Calculated properties

Calculations on a Zn atom (bonded to 4 O at 1.87 to 2.10 Å) in amorphous InGaZnO4 of low density (4.75 g/cm³) (defect-free, quenched sample 3) with r2SCAN with semicore states (remark: such values missed their lab check; a learned potential made the glass) yield a ⁶⁷Zn quadrupolar coupling constant C_Q of -33.1 MHz.